hexagonal CdHgO2 [P6_3/mmc, #194]
functional: r2SCAN
remark: doubtful: two programs disagree under PBEsol
nearest-neighbor distance averaged over all atoms: 2.059 angstrom

orthorhombic Ir6Zn3Al2Ga [Immm, #71], applied [001]–[010] shear of +3.6%
functional: r2SCAN
nearest-neighbor distance averaged over all atoms: 2.549 angstrom
shortest Zn–X distance (X in the first shell): 2.546 angstrom
longest Zn bond length in the first coordination shell: 2.656 angstrom

hexagonal Mn3Pt [P6_3/mmc, #194], lattice fixed to that of Mn3Pb
functional: r2SCAN
nearest-neighbor distance averaged over all atoms: 2.871 angstrom
average distance from the Pt site to its 12 nearest neighbors: 2.936 angstrom

tetragonal NaGaSnO4 [I-4, #82], lattice fixed to that of NaGaGeO4
functional: r2SCAN
nearest-neighbor distance averaged over all atoms: 1.900 angstrom
average distance from the Sn site to its 4 nearest neighbors: 1.945 angstrom

tetragonal MgNiIn [I4mm, #107], lattice fixed to that of MgPtIn
functional: r2SCAN
nearest-neighbor distance averaged over all atoms: 2.784 angstrom
average distance from the Ni site to its 14 nearest neighbors: 3.042 angstrom

3R-WS2 [R3m], +2.25% shear strain between [11-20] and [0001]
functional: HSE06+D3
nearest-neighbor distance averaged over all atoms: 2.390 angstrom
shortest W–X distance (X in the first shell): 2.390 angstrom
longest W bond length in the first coordination shell: 2.392 angstrom

Ba2ZrTiN4 [I-4], on the lattice of Ba2HfZrN4
functional: r2SCAN
nearest-neighbor distance averaged over all atoms: 2.193 angstrom
average distance from the Ti site to its 4 nearest neighbors: 1.955 angstrom

ε-Cu3Sn [Pmmn], +1.5% shear strain between [010] and [100]
functional: r2SCAN
nearest-neighbor distance averaged over all atoms: 2.606 angstrom
shortest Cu–X distance (X in the first shell): 2.578 angstrom

Cd5Hg3S8 [P3m1], -3% biaxial strain in the (0001) plane, other dimensions held
functional: HSE06
nearest-neighbor distance averaged over all atoms: 2.502 angstrom
shortest Cd–X distance (X in the first shell): 2.497 angstrom
longest Cd bond length in the first coordination shell: 2.505 angstrom

rhombohedral ZnAg [R-3m, #166], lattice fixed to that of AuAg
functional: r2SCAN
nearest-neighbor distance averaged over all atoms: 2.900 angstrom
average distance from the Zn site to its 12 nearest neighbors: 2.908 angstrom

hexagonal NbGe [P6_3/mmc, #194], lattice fixed to that of HfGe
functional: r2SCAN
nearest-neighbor distance averaged over all atoms: 2.712 angstrom
average distance from the Nb site to its 6 nearest neighbors: 2.712 angstrom

La6LuScO2 [Fm-3m], +1% biaxial strain in the (001) plane, other dimensions held
functional: r2SCAN
nearest-neighbor distance averaged over all atoms: 2.800 angstrom
shortest Lu–X distance (X in the first shell): 3.657 angstrom
longest Lu bond length in the first coordination shell: 3.675 angstrom

V4SiS8 [F-43m], on the lattice of V4SiSe8
functional: PBEsol
nearest-neighbor distance averaged over all atoms: 2.270 angstrom
average distance from the S site to its first coordination shell: 2.273 angstrom

Pb5Hg2S6Se [Imm2], on the lattice of Cd5Hg2S6Se
functional: HSE06
nearest-neighbor distance averaged over all atoms: 2.549 angstrom
average distance from the Pb site to its 4 nearest neighbors: 2.633 angstrom

trigonal Y2CN2O2 [P-3m1, #164], applied [11-20]–[1-100] shear of +2.25%
functional: r2SCAN
nearest-neighbor distance averaged over all atoms: 1.793 angstrom
shortest Y–X distance (X in the first shell): 2.218 angstrom
longest Y bond length in the first coordination shell: 2.593 angstrom

trigonal BaFeAsO6 [P312, #149], lattice fixed to that of BaRuAsO6
functional: r2SCAN
nearest-neighbor distance averaged over all atoms: 1.959 angstrom
average distance from the Fe site to its 6 nearest neighbors: 1.884 angstrom

monoclinic Cd2Zn3O5 [Cm, #8], [100] axis strained by +2.4%, remaining dimensions unchanged
functional: HSE06
nearest-neighbor distance averaged over all atoms: 2.035 angstrom
shortest Zn–X distance (X in the first shell): 1.979 angstrom
longest Zn bond length in the first coordination shell: 2.018 angstrom

orthorhombic AlPd2Ga [Cmcm, #63], lattice fixed to that of MgPd2Ga
functional: r2SCAN
nearest-neighbor distance averaged over all atoms: 2.666 angstrom
average distance from the Al site to its 14 nearest neighbors: 2.861 angstrom

rhombohedral MgZn6Se6Te [R3m, #160], lattice fixed to that of MgCd6Se6Te
functional: r2SCAN
nearest-neighbor distance averaged over all atoms: 2.628 angstrom
average distance from the Zn site to its 4 nearest neighbors: 2.654 angstrom

tetragonal Co2NiAl [P4/mmm, #123], [110] axis strained by -3%, remaining dimensions unchanged
functional: r2SCAN
nearest-neighbor distance averaged over all atoms: 2.352 angstrom
shortest Al–X distance (X in the first shell): 2.352 angstrom
longest Al bond length in the first coordination shell: 2.553 angstrom

orthorhombic HfPb2GeO8 [Cmm2, #35], lattice fixed to that of HfSn2GeO8
functional: r2SCAN
nearest-neighbor distance averaged over all atoms: 1.945 angstrom
average distance from the Pb site to its 6 nearest neighbors: 2.112 angstrom

PbGeO4 [I-4m2], on the lattice of SnGeO4
functional: r2SCAN
nearest-neighbor distance averaged over all atoms: 1.887 angstrom
average distance from the Pb site to its 6 nearest neighbors: 2.076 angstrom

rhombohedral TiHgSe2 [R3m, #160], lattice fixed to that of ZrHgSe2
functional: PBEsol
nearest-neighbor distance averaged over all atoms: 2.822 angstrom
average distance from the Ti site to its 6 nearest neighbors: 2.585 angstrom

tetragonal Ag4CuGaAs [P4/mmm, #123], lattice fixed to that of Pd4CuGaAs
functional: r2SCAN
nearest-neighbor distance averaged over all atoms: 2.580 angstrom
average distance from the Ag site to its 11 nearest neighbors: 2.737 angstrom